{"compound": "CaInAlSe4", "space_group": "I-4, No. 82", "method": "PBEsol", "remark": "doubtful", "directionally averaged hole effective mass (harmonic mean) [m0]": 1.105}
{"compound": "Ag2SbScSe4", "space_group": "Ama2, No. 40", "method": "PBEsol", "remark": "doubtful: the gap is so narrow that the bands may be inverted", "directionally averaged hole effective mass (harmonic mean) [m0]": 0.369}
{"compound": "InGa7Se5S3", "space_group": "P3m1, No. 156", "method": "rev-vdW-DF2", "directionally averaged hole effective mass (harmonic mean) [m0]": 0.264}
{"compound": "In3Ga2AlP6", "space_group": "Pm, No. 6", "method": "r2SCAN", "directionally averaged hole effective mass (harmonic mean) [m0]": 0.255}